Computed values

[r2SCAN+rVV10] MgSnGe2Sb4 (#8) (remark: doubtful: it includes the strain energy of another functional's geometry): E_form = 0.11 eV per atom
[DFT (PBE)] titanium carbide (Ti8C5) (#166), under 4 GPa: cell length a = 6.092 angstrom, lattice parameter c = 14.74 angstrom, volumetric mass density = 4.657 g cm⁻³, mean nearest-neighbour (NN) spacing = 2.105 angstrom, shortest Ti nearest-neighbour distance = 2.095 angstrom, maximum first-shell Ti–neighbour separation r_max = 2.150 angstrom; vs experiment: Ti8C5 (trigonal ordered, R-3m) at ambient pressure: a = 6.115, c = 14.9 Å
[r2SCAN meta-GGA] barium vanadium osmium oxide (Ba4VOs2O12) (#166): max. atomic spin moment ms = 1.340 μ_B
[RPBE] NaAgClBr (#160), (0001) in-plane biaxial strain of +1.5%, no out-of-plane cell relaxation: calculated Eg = 2.46 eV
[vdW-DF-cx] intermetallic AuGa3 (#223), under 5 GPa: calculated Eg = 0.00 eV
[PBE+D3(BJ)] Sn4S5Se3 (#156), (0001) in-plane biaxial strain of -1.5%, no out-of-plane cell relaxation: mean nearest-neighbour (NN) spacing = 2.618 angstrom, shortest S nearest-neighbour distance = 2.581 angstrom, maximum first-shell S–neighbour separation r_max = 2.588 angstrom
[WC] cobalt zinc fluoride (Co3ZnF8) (#10), +3% uniaxial deformation along [010]: net spin moment = 0.75 μB/atom
[DFT (PBE)] erbium vanadium manganese germanide (Er3V2MnGe6) (#65): cell length a = 5.498 angstrom, cell length b = 18.93 angstrom, lattice parameter c = 8.304 angstrom